At the r²SCAN+rVV10 level, a gain peak (mostly the antisymmetric N-H stretch of weakly hydrogen-bonded NH2 bonded to Hf and Si) in the infrared difference spectrum (after less before, reacting groups only, field normal to the surface, 20 cm-1 line width) of the step N-H* + N-Hf(NH2)3* → (N)2Hf(NH2)2* + NH3 (earlier: HfCl4 binds at N-H and loses Cl as HCl, then NH3 replaces the grafted group's Cl with NH2, releasing HCl (three times)) on β-Si3N4(0001) with 6.0 NH2 and 6.0 NH per nm² (1.5 nm² cell) (remark: not checked against measurements; the product may have lower forms) shows an infrared intensity gained (per cell, as that of one line of the same height) of 10 km/mol.

According to HSE06 on r²SCAN geometries, Ga substituting for Al at the Sb core of a 30° Shockley partial in aluminium antimonide [F-43m] (Burgers vector 1/6⟨112⟩, line along ⟨110⟩, glide plane (111), core structure: glide set, with its core atoms paired along the line, one defect per 17.5 Å of line) (remark: not checked against measurements) has a most stable charge state (at the core, Fermi level at mid-gap) of 0.00 e and a most stable charge state (in the bulk, Fermi level at mid-gap) of 0.00 e.

At the LAK on r²SCAN geometries level, an In atom (bonded to 6 O; 3.48 Å from the defect) at an O vacancy holding one H (charge +1; as H on metal; the missing O was bonded to 2 In and 2 Zn; nearest metals Zn at 1.9 Å, In at 2.1 Å, Zn at 2.6 Å, In at 3.0 Å and In at 3.6 Å) in amorphous In-Zn oxide (In:Zn = 1:1) (remark: such values missed their lab check, which had only other elements; a learned potential made the glass; the sign means little, as η is near 1) shows a quadrupole coupling C_Q of ¹¹⁵In of -110 MHz.

According to optB88-vdW//rev-vdW-DF2, Al(CH3)F2(ads) → AlF2(ads) + CH3(ads) on Al-terminated ZrAl3-type ZrAl3(110) (remark: this method puts whole depositions too far uphill) has a reaction energy (each species adsorbed separately) of 0.52 eV.